DFT results

With r2SCAN, we obtain for tetragonal FeCoIn (I4mm, No. 107) a minimum optical phonon frequency ω$_{min}$ at the Γ point (imaginary modes negative) of 141.5 1/cm.
Calculations on fergusonite lutetium niobate (C2/c, No. 15) (+3% isotropic strain within the (001) plane) with PBEsol yield a median energy of optical transitions of 8.042 eV, an E$_{strained}$ − E$_{unstrained}$ of 10.86 meV atom⁻¹ and a mean in-plane stress (negative in compression) of 3.854 GPa.